DFT results

According to DFT-PBE, a H_{i}[0] center in NiSbTe4 (space group #10) (24-atom host supercell, chemical potentials taken from the elemental phases) has a formation energy of 0.6 eV. According to PET-OMat-S (machine-learned potential), a neutral Co vacancy (next to 8 Co and 4 Mo) in TaMoCo6 (space group P4/mmm) (32-atom cell, from the pure elements) has a formation energy of 2.2 eV. According to DFT-PBE, a Va_{Te}[0] center (next to 3 Pd) in PtPdTe2Se2 (space group #156) (24-atom host supercell, chemical potentials taken from the elemental phases) (remark: doubtful: it includes the strain energy of another functional's geometry) has a formation energy of 0.9 eV. According to SevenNet-0 (machine-learned potential), a Va_{Ta}[0] center in rock-salt TaC (C-rich limit, 32-atom supercell) has a formation energy of 1.8 eV. According to DFT-PBEsol, a neutral Ti-on-In antisite in Ti3InN4 (space group Pm-3m) (32-atom cell, from the pure elements) has a formation energy of -6.4 eV. According to DFT-r2SCAN, a Va_{Si}[0] center (site 3 of 9) in ordered Ge0.25Si0.75 (space group #6) (Si-rich limit, 24-atom supercell) has a formation energy of 3.1 eV. According to SevenNet-0 (machine-learned potential), a Va_{S}[0] center (site 1 of 3) in a sheet of ordered GaSe0.625S0.375 (32-atom host supercell, chemical potentials taken from the elemental phases) has a formation energy of 2.1 eV. According to DFT-r2SCAN, a Va_{Ru}[0] center (next to 1 Ge, 6 Ru and 6 Si) in ordered RuGe0.25Si0.75 (space group #146) (32-atom host supercell, chemical potentials taken from the elemental phases) has a formation energy of 1.6 eV. According to DFT-r2SCAN, an O_{i}[0] center in hexagonal ReB2 (Re-rich limit, 54-atom supercell) has a formation energy of 3.0 eV. According to DFT-r2SCAN, a Va_{W}[0] center (4-fold site) in W2InNaO8 (space group #3) (24-atom host supercell, chemical potentials taken from the elemental phases) has a formation energy of 13.2 eV. At the DFT-PBE level, a Va_{P}[0] center (site 1 of 4) in ordered In0.25Ga0.75P (space group #160) (32-atom host supercell, chemical potentials taken from the elemental phases) shows a formation energy of 3.0 eV. According to PET-OMat-S (machine-learned potential), a neutral Ge vacancy (site 3 of 5) in Ge5Si9 (space group Cm) (42-atom cell, Si-rich) has a formation energy of 2.2 eV. According to DFT-r2SCAN, a Va_{Zr}[0] center in Ta2ZrC3 (space group #164) (24-atom host supercell, chemical potentials taken from the elemental phases) has a formation energy of 5.9 eV. According to DFT-PBEsol, a neutral Ge vacancy in a sheet of GeS (32-atom cell, Ge-rich) (remark: doubtful: it includes the strain energy of another functional's geometry) has a formation energy of 1.7 eV. At the SevenNet-l3i5 (machine-learned potential) level, a Va_{Zr}[0] center (next to 8 As and 1 Se) in Zr2As3Se (space group #99) (24-atom host supercell, chemical potentials taken from the elemental phases) shows a formation energy of 3.5 eV. According to DFT-PBEsol, a Va_{Pb}[0] center in ordered PbS0.5Se0.5 (space group #166) (28-atom host supercell, chemical potentials taken from the elemental phases) (remark: doubtful) has a formation energy of 2.3 eV. At the MACE-MPA-0 (machine-learned potential) level, a Va_{O}[0] center (site 4 of 4) in Sn3HfO8 (space group #10) (24-atom host supercell, chemical potentials taken from the elemental phases) shows a formation energy of 4.5 eV. According to DFT-PBEsol, a Va_{S}[0] center in Bi2O2S (space group #69) (25-atom host supercell, chemical potentials taken from the elemental phases) has a formation energy of 2.7 eV. At the PET-OMat-S (machine-learned potential) level, a Va_{Mg}[0] center (site 1 of 2) in kotoite-type Mg3B2O6 (44-atom host supercell, chemical potentials taken from the elemental phases) shows a formation energy of 8.9 eV. According to PBE+D3(BJ), a neutral Se interstitial in Pt5S2Se8 (space group P-3m1) (45-atom cell, from the pure elements) has a formation energy of 2.2 eV. At the DFT-r2SCAN level, a Va_{Al}[0] center (5-fold site) in Al4Sr (space group #139) (Sr-rich limit, 25-atom supercell) shows a formation energy of 0.8 eV. According to RPBE, a neutral S vacancy (next to 1 Li and 3 Zr) in LiCuZr4S8 (space group I-4m2) (28-atom cell, from the pure elements) (remark: doubtful: it includes the strain energy of another functional's geometry) has a formation energy of 3.5 eV. At the DFT-r2SCAN level, a Va_{In}[0] center in InBPSb (space group #160) (28-atom host supercell, chemical potentials taken from the elemental phases) shows a formation energy of 2.6 eV. At the PET-MAD-S 1.6+D3(BJ) (machine-learned potential) level, a neutral Se vacancy (site 4 of 6) in WMo3S2Se6 (space group P3m1) (36-atom cell, from the pure elements) shows a formation energy of 2.8 eV. According to SevenNet-0+D3(BJ) (machine-learned potential), an Al_{In}[0] center in ordered In0.5Al0.25Ga0.25P0.75As0.25 (space group #38) (32-atom host supercell, chemical potentials taken from the elemental phases) has a formation energy of -0.8 eV. According to DFT-PBE, a Va_{Al}[0] center (site 1 of 2) in AlGa2N3 (space group #156) (36-atom host supercell, chemical potentials taken from the elemental phases) (remark: doubtful: the run may have ended in a false, metastable or unconverged electronic or spin state) has a formation energy of 9.0 eV. At the DFT-PBE level, a Va_{Sb}[0] center in BaHfSbBi (space group #160) (28-atom host supercell, chemical potentials taken from the elemental phases) shows a formation energy of 2.8 eV. At the PET-OMat-S (machine-learned potential) level, a neutral Ga vacancy in InGa2Sb3 (space group Cm) (30-atom cell, from the pure elements) shows a formation energy of 1.9 eV. At the DFT-r2SCAN level, a Va_{Ta}[0] center (6-fold site) in MoTaN2 (space group #143) (36-atom host supercell, chemical potentials taken from the elemental phases) shows a formation energy of 1.0 eV. At the SevenNet-0 (machine-learned potential) level, a Ta_{Nb}[0] center in ordered Ta0.6Nb0.4C (space group #12) (30-atom host supercell, chemical potentials taken from the elemental phases) shows a formation energy of -0.2 eV. According to DFT-r2SCAN, a Va_{As}[0] center in SbAs (space group #160) (As-rich limit, 32-atom supercell) has a formation energy of 1.5 eV. At the DFT-PBE level, an In_{As}[0] center in ordered InP0.5As0.5 (space group #122) (32-atom host supercell, chemical potentials taken from the elemental phases) (remark: doubtful: it includes the strain energy of another functional's geometry) shows a formation energy of 2.3 eV.